DFT results

* α-LiAlO2 in R-3m: DFT (r2SCAN) formation energy -2.97 eV per atom; vs experimental value: LiAlO2 (γ, P41212): formation enthalpy -1188.7 kJ/mol, or -3.0799 eV/atom (298.15 K, solution calorimetry)
* aluminum oxide iodide (AlOI) in Pca21, no. 29: r2SCAN+D4 formation energy -2.12 eV per atom
* beta-indium(II) selenide: DFT (r2SCAN) formation energy -0.68 eV per atom; vs experimental value: InSe (phase not stated): formation enthalpy -28 kcal/mol, or -0.607 eV/atom (298 K)
* Na4NiO4 in P-421c: DFT (r2SCAN) formation energy -1.30 eV per atom
* Mg3Al3N5 in R3m: hybrid DFT (HSE06) formation energy -1.11 eV per atom
* copper chromium disulfide (CuCrS2) in R3m, no. 160: DFT-PBEsol formation energy -0.54 eV per atom
* CrGaCoO4 in Imma, no. 74: DFT (r2SCAN) formation energy -1.98 eV per atom
* magnesium manganese(III) oxide (MgMn2O4) in I41/amd, no. 141: DFT (r2SCAN) formation energy -2.36 eV per atom
* ThSCl2 in Pnma: r2SCAN+D4 formation energy -2.34 eV per atom
* BePtC2N2 in R3m, no. 160: DFT (r2SCAN) formation energy -0.07 eV per atom
* TaMoTe4 in Pm: r2SCAN+rVV10 formation energy -0.34 eV per atom
* MnTlF4 in P-1, no. 2: r2SCAN+U+rVV10 formation energy -2.50 eV per atom
* RbF2 in I4/mmm: hybrid DFT (HSE06) formation energy -1.81 eV per atom
* Ti3La2O9 in P4/mmm, no. 123: r2SCAN+U formation energy -3.56 eV per atom
* Y5Na2Rb3O10 in P-1, no. 2: DFT (r2SCAN) formation energy -2.94 eV per atom
* HfAuAl in R3m: DFT (r2SCAN) formation energy -0.59 eV per atom